Simulation summary

crystal; space group; system; functional; remark; result; observed
orthorhombic sodium tantalum oxide; Pnma; at 2 GPa; HSE06@PBE; -; calculated lowest direct bandgap 4.597 eV; NaTaO3 (perovskite, Pnma) at ambient pressure: band gap = 3.96 eV
tetragonal Ta4CBr; P4mm; -; DFT (PBE); -; mean atomic volume 17.3 Å³ per atom; -
PtSSe; -; 2D sheet; r2SCAN meta-GGA; doubtful; ionization energy 6.60 eV; -
tetragonal FeGa2Te4; P-42m; at 1.5 GPa; r2SCAN+rVV10; -; magnetization M 0.00 μB/atom; -
monoclinic Cr3MnSe4; P2/m; +3.6% uniaxial strain along [100], other dimensions held; DFT (PBEsol); -; "mean distance to the closest neighbouring atom 2.555 Å; smallest first-neighbour distance of selenium 2.531 Å; longest Se–X distance (X = first-shell neighbor) 2.609 Å"; -
GaTe (gallium(II) telluride); -; 2D sheet, on the lattice of GaSe; PBEsol+D3; -; ionization energy 4.32 eV; -
trigonal ordered AlAs0.5Sb0.5; P3m1; -2% biaxial strain in the (0001) plane; DFT (PBEsol); -; "unit-cell edge length a 4.093 Å; lattice parameter c 6.959 Å; ρ 4.123 g/cm³; mean distance to the closest neighbouring atom 2.502 Å; smallest first-neighbour distance of antimony 2.588 Å; longest Sb–X distance (X = first-shell neighbor) 2.661 Å"; -
Hf2TiNb4N7; Imm2; -; PET-MAD-S 1.6 (machine-learned potential); -; mean atomic volume 10.9 Å³ per atom; -
In6AlAs7; Cm; -; MACE-MPA-0 (machine-learned potential); -; elastic-constant Debye temperature TD 225.7 K; -
orthorhombic ordered Hf0.5Zr0.5TaW; Pmma; -; DFT-LDA; -; "ρ 15.13 g/cm³; mean distance to the closest neighbouring atom 2.812 Å; unit-cell edge length a 5.466 Å; unit-cell edge length b 5.287 Å; lattice parameter c 7.592 Å; mean distance between the tantalum site and the 6 closest atoms 2.702 Å"; -
rhombohedral NiSnBr6; R3; -; r2SCAN0; -; maximum site-projected spin moment 1.669 μB; -
Mo5B6; Cmmm; -; r2SCAN meta-GGA; -; mean atomic volume 9.9 Å³ per atom; -
monoclinic Hf3Nb3C5; Cm; -; MACE-MPA-0 (machine-learned potential); -; formation energy from the elements -0.81 eV/atom; -
Li2MnV3O8; R3m; -; DFT (PBE); -; maximum site-projected spin moment 4.407 μB; -
tetragonal Pt2CoNiAl4; P4/mmm; -; r2SCAN meta-GGA; -; calculated band gap 0.00 eV; -
tetragonal Bi2O2Se (bismuth oxyselenide); I4/mmm; +4.5% uniaxial strain along [001], other dimensions held; PBE+D3(BJ); -; min. optical phonon freq. at Γ (imag. as negative) 27.52 cm^-1; -
Li4NaF5; I4/mmm; +1.12% shear strain between [001] and [100]; mBJ; -; electron band mass 0.83 mₑ; -
monoclinic RuNi3Ge3Si; Pm; +1.2% biaxial strain in the (001) plane; DFT (PBEsol); -; "longest Ni–X distance (X = first-shell neighbor) 2.904 Å; lattice strain perpendicular to the (001) planes -1.133 %"; -
M-yttrium orthotantalate; -; -; DFT-LDA; doubtful: it includes the strain energy of another functional's geometry; energy relative to the C2/m phase -107.0 meV per atom; -
tetragonal zirconium oxide; -; +2.4% biaxial strain in the (001) plane; DFT (PBE); -; calculated lowest direct bandgap 3.649 eV; ZrO2 (tetragonal, P42/nmc): smallest direct gap = 5.87 eV (film, nanostructure, 5 nm layers in Al2O3 nanolaminate, Al2O3 absorption subtracted, optical transmission and reflection)
monoclinic InGa2P3; Cc; -; DFT-LDA; -; formation energy from the elements -0.34 eV/atom; -
tetragonal Rh3Al4; I4/mmm; -; DFT (PBE); -; electronic density of states near the Fermi level (within about 0.2 eV) 0.383 states/eV per atom; -
B1 hafnium monocarbide; -; -; PBE+SOC; -; electronic density of states near the Fermi level (within about 0.2 eV) 0.134 states/eV per atom; -
tetragonal SnPbGe2; P-4m2; -; DFT (PBEsol); -; electronic density of states near the Fermi level (within about 0.2 eV) 0.104 states/eV per atom; -
Sc4Ir7Co; C2/m; +2.4% uniaxial strain along [001]; MACE-MPA-0 (machine-learned potential); -; mean atomic volume 16.6 Å³ per atom; -
cubic Sr2FeSeO6; Fm-3m; -; PET-OMat-S (machine-learned potential); -; min. optical phonon freq. at Γ (imag. as negative) -105.4 cm^-1; -
cubic MnPtNi6; Fm-3m; -; DFT (PBEsol); without LO-TO splitting; maximum zone-center phonon frequency (no LO-TO splitting) 293 cm^-1; -
rhombohedral SrGa2ZrO6; R32; -; DFT (PBEsol); -; electron band mass 0.73 mₑ; -
NaCl-type strontia; -; at 10 GPa; r2SCAN meta-GGA; -; "unit-cell edge length a 5.021 Å; ρ 5.438 g/cm³; mean distance to the closest neighbouring atom 2.510 Å; smallest first-neighbour distance of oxygen 2.510 Å; longest O–X distance (X = first-shell neighbor) 2.510 Å; volume change -8.389 %"; "SrO (cubic, Fm-3m) at ambient pressure: density = 5.1 g/cm³ (298 K); SrO (rocksalt, Fm-3m) at ambient pressure: a = 5.16 Å (298 K)"
rhombohedral ordered Ge0.2Si0.8; R-3m; -; GFN1-xTB (tight binding); -; mean atomic volume 22.4 Å³ per atom; -
TiSi3O8; R3m; -; DFT (PBEsol); -; calculated lowest direct bandgap 4.422 eV; -
wurtzite aluminium antimonide; -; +2.4% biaxial strain in the (0001) plane, other dimensions held; MACE-MPA-0 (machine-learned potential); -; "E_strained − E_unstrained 12.47 meV per atom; mean in-plane normal stress in the tension-positive convention 2.613 GPa"; -